Within r2SCAN+rVV10, monoclinic AgAsAuIn3Te4 in C2, No. 5 is found to have a volume of 32.3 Å³ per atom.
Within r²SCAN, tetragonal Fe4Ni2Pt in P4/mmm, No. 123 is found to have a largest atomic moment of 3.10 μB, a magnetisation of 1.83 T, a size of the spin polarisation at Fermi level of 63 % and a lead of parallel spins over the best other order of 19 meV per magnetic atom.
Within r²SCAN, Mn3TiN3 in Cmc21 is found to have an energy of formation of -0.86 eV per atom.
Within r²SCAN, monoclinic GeKSe3 in Cc, No. 9 is found to have a volume of 31.2 Å³ per atom.
ScZr3N5 in Cmcm (no spin) was studied in r²SCAN, where its energy of formation equals -1.84 eV per atom.
Within r²SCAN, tetragonal CoGd in I41/amd, No. 141 is found to have a largest atomic moment of 7.35 μB, a magnetisation of 1.81 T, a size of the spin polarisation at Fermi level of 47 % and a lead of parallel spins over the best other order of -134 meV per magnetic atom.
Within r2SCAN+rVV10, triclinic GeSe5V2 in P-1, No. 2 is found to have a density of 5.39 g/cm³, an energy above competing phases of 43 meV/atom, a cohesive energy of 4.13 eV/atom and a states at Fermi level of 0.17 per eV per atom.
monoclinic O12Ru2Sr4Te in C2/m, No. 12 was studied in HSE06, where its calculated least direct gap equals 2.70 eV.